| Formula | Case | Method | Remark | Lowest principal value of the elastic dipole (positive if it expands the crystal) (charge +1, Fermi level at the valence band top) [eV] | Middle principal value of the elastic dipole (positive if it expands the crystal) (charge +1, Fermi level at the valence band top) [eV] | Highest principal value of the elastic dipole (positive if it expands the crystal) (charge +1, Fermi level at the valence band top) [eV] |
|---|---|---|---|---|---|---|
| 4H-silicon carbide | nearest-neighbor Cl(C)–Ga(Si) pair, ground-state structure at each charge state q | HSE06 | not checked against measurements | 14.4 | 23.5 | 26.1 |
| silicon-I | nearest-neighbor Se(Si)–O(i) pair, ground-state structure at each charge state q | DD-r²SCAN | - | 5.3 | 7.1 | 18.3 |